Simulation summary

Formula & Case & Theory & Remark & log10 of an upper bound on the high-pressure rate constant in s⁻¹ at 200 °C & log10 of an upper bound on the high-pressure rate constant in s⁻¹ at 300 °C & log10 of an upper bound on the high-pressure rate constant in s⁻¹ at 400 °C \\
\hline
gas-phase reaction ReCp(C2Me2)(CO)2 → ReCp(C2Me2)(CO) + CO & C2Me2: 2-butyne & a collision-limit estimate on r2SCAN-D4//PBE0-D3(BJ) & not checked against measurements & -0.4 & 2.9 & 5.2 \\